{"formula": "Ag2CuAl9", "sg": "P4/mmm", "case": "neutral B interstitial, 24-atom cell", "xc": "revPBE", "remark": "doubtful", "DOS within ~0.4 eV of EF [states/eV per atom]": 0.349}
{"formula": "rock-salt ScP", "case": "substitutional Zr impurity at the Sc site (Zr_Sc), 25% Zr-doped", "xc": "r²SCAN", "DOS within ~0.4 eV of EF [states/eV per atom]": 0.202}
{"formula": "BeGeAs2", "sg": "No. 160", "case": "substitutional Sb impurity at the Ge site (Sb_Ge), 1-in-7 replacement", "xc": "GGA-PBE", "DOS within ~0.4 eV of EF [states/eV per atom]": 0.121}
{"formula": "PdSe", "sg": "No. 131", "xc": "LDA", "remark": "doubtful", "DOS within ~0.4 eV of EF [states/eV per atom]": 0.324}
{"formula": "HfNbS4", "sg": "No. 164", "case": "neutral Li in an interstitial position (Li_i), 24-atom supercell", "xc": "rVV10", "DOS within ~0.4 eV of EF [states/eV per atom]": 0.388}
{"formula": "HfReS2Se2", "sg": "No. 187", "case": "neutral S antisite on the Se site (S_Se), 24-atom supercell", "xc": "LAK", "DOS within ~0.4 eV of EF [states/eV per atom]": 0.330}
{"formula": "A15 Nb3Sn", "sg": "Pm-3n", "case": "Cd substituting for Sn, 1 in 8", "xc": "GGA-PBEsol", "remark": "doubtful", "DOS within ~0.4 eV of EF [states/eV per atom]": 1.120}
{"formula": "TaW3Se8", "sg": "No. 187", "xc": "GFN1-xTB (tight binding)", "DOS within ~0.4 eV of EF [states/eV per atom]": 0.287}
{"formula": "4H-Ag", "case": "substitutional Pt atom (Pt_Ag) (site 2 of 2), 1-in-36 replacement", "xc": "AM05", "remark": "doubtful", "DOS within ~0.4 eV of EF [states/eV per atom]": 0.289}
{"formula": "TlIn3SbBi3", "sg": "No. 38", "xc": "PW91", "DOS within ~0.4 eV of EF [states/eV per atom]": 0.414}
{"formula": "In2Al2N3P", "sg": "No. 25", "case": "substitutional Pb impurity at the Al site (Pb_Al) (next to 2 N), 1-in-8 replacement", "xc": "r²SCAN", "DOS within ~0.4 eV of EF [states/eV per atom]": 0.153}
{"formula": "RuCoAl2", "sg": "No. 225", "case": "substitutional Zn impurity at the Ru site (Zn_Ru), 1-in-8 replacement", "xc": "revPBE", "DOS within ~0.4 eV of EF [states/eV per atom]": 0.412}
{"formula": "TiTaNb2C4", "sg": "P4mm", "case": "V substituting for Nb (site 2 of 2), 1 in 8", "xc": "r²SCAN", "DOS within ~0.4 eV of EF [states/eV per atom]": 0.332}
{"formula": "NbVGa6", "sg": "No. 12", "case": "neutral Ga vacancy (Vac_Ga) (next to 8 Ga, 3 Nb and 1 V), 24-atom supercell", "xc": "LDA", "DOS within ~0.4 eV of EF [states/eV per atom]": 0.408}
{"formula": "NbSn3S8", "case": "2D sheet", "xc": "GGA-PBE", "remark": "doubtful", "DOS within ~0.4 eV of EF [states/eV per atom]": 0.274}
{"formula": "AgAlSb4O12", "sg": "P2/m", "case": "neutral Sb vacancy (site 2 of 2), 36-atom cell", "xc": "r²SCAN", "remark": "doubtful", "DOS within ~0.4 eV of EF [states/eV per atom]": 0.432}
{"formula": "WMoRu6", "sg": "P-6m2", "case": "Ag substituting for Ru (site 1 of 2), 5.56% Ag", "xc": "r²SCAN", "DOS within ~0.4 eV of EF [states/eV per atom]": 0.855}
{"formula": "Ti7CN6", "sg": "R-3m", "case": "O substituting for N (site 2 of 3), 5.56% O", "xc": "LDA", "DOS within ~0.4 eV of EF [states/eV per atom]": 0.379}
{"formula": "Ti4AlSi3", "sg": "No. 139", "xc": "rSCAN", "DOS within ~0.4 eV of EF [states/eV per atom]": 0.576}
{"formula": "Mg3Al4", "sg": "No. 12", "xc": "r²SCAN", "DOS within ~0.4 eV of EF [states/eV per atom]": 0.372}
{"formula": "NbMoTe4", "sg": "No. 187", "case": "neutral Te self-interstitial (Te_i), 24-atom supercell", "xc": "rVV10", "DOS within ~0.4 eV of EF [states/eV per atom]": 0.354}
{"formula": "TiTaAl6", "sg": "No. 65", "case": "neutral N in an interstitial position (N_i), 32-atom supercell", "xc": "GGA-PBE", "DOS within ~0.4 eV of EF [states/eV per atom]": 0.306}
{"formula": "ordered Ta0.5Nb0.5S0.5Se1.5", "sg": "No. 156", "case": "neutral Se vacancy (V_Se) (site 1 of 6), 36-atom supercell", "xc": "GGA-PBE", "remark": "doubtful", "DOS within ~0.4 eV of EF [states/eV per atom]": 0.606}
{"formula": "ordered Sn0.375Si0.625", "sg": "No. 156", "xc": "GGA-PBEsol", "DOS within ~0.4 eV of EF [states/eV per atom]": 0.086}
{"formula": "Nb6AlSn", "sg": "Pm-3", "xc": "WC", "DOS within ~0.4 eV of EF [states/eV per atom]": 1.208}
{"formula": "Fe2Co3Ni3", "sg": "P-4m2", "case": "Li substituting for Ni (next to 4 Co, 4 Fe and 4 Ni), 8.33% Li", "xc": "optB88-vdW", "DOS within ~0.4 eV of EF [states/eV per atom]": 0.901, "spin polarisation near the Fermi level [%]": -38.66, "total spin magnetic moment of the cell [μB]": 45.41, "largest on-site spin moment [μB]": 2.622}
{"formula": "TiTaAl4", "sg": "No. 38", "case": "substitutional Ga impurity at the Al site (Ga_Al) (site 2 of 4), 1-in-24 replacement", "xc": "GGA-PBEsol", "DOS within ~0.4 eV of EF [states/eV per atom]": 0.428}
{"formula": "Au2Cu", "sg": "No. 164", "xc": "GGA-PBEsol", "remark": "doubtful", "DOS within ~0.4 eV of EF [states/eV per atom]": 0.312}
{"formula": "ordered GaP0.5Sb0.5", "sg": "No. 156", "case": "substitutional Pb impurity at the Ga site (Pb_Ga) (next to 3 P and 1 Sb), 1-in-18 replacement", "xc": "BLYP", "DOS within ~0.4 eV of EF [states/eV per atom]": 0.126}
{"formula": "ordered Ta0.8Nb0.2C", "sg": "No. 12", "case": "substitutional B impurity at the C site (B_C) (next to 6 Ta), 1-in-15 replacement", "xc": "GGA-PBE", "DOS within ~0.4 eV of EF [states/eV per atom]": 0.327}
{"formula": "NiSi", "sg": "Pmmn", "case": "Au substituting for Ni, 1 in 16", "xc": "LDA", "DOS within ~0.4 eV of EF [states/eV per atom]": 0.338}
{"formula": "ordered Sn0.5Ge0.5", "sg": "No. 51", "case": "neutral Ge vacancy (V_Ge), 32-atom supercell", "xc": "r²SCAN", "DOS within ~0.4 eV of EF [states/eV per atom]": 0.271}